HSE06 predicts that a vacancy on Te's site in ZnTe in F-43m (charge +2) (remark: a lower structure may have been missed; this charge state may not be the stable one) has a d(vac–Zn) for the 4 Zn atoms closest to the vacancy of 3.29 Å.